Calculated properties

DFT (PBEsol) gives a sheet of PbFBr an electron affinity χ of 4.1 eV.
DFT (r2SCAN) gives an atomically thin sheet of GeBiSbS4 (remark: doubtful) an electron affinity χ of 5.9 eV.
DFT (LDA) predicts that an atomically thin sheet of indium monosulfide has an electron affinity χ of 4.6 eV.
DFT (PBEsol) predicts that a sheet of AlSe (-1% biaxial strain in its plane) has an electron affinity χ of 4.0 eV.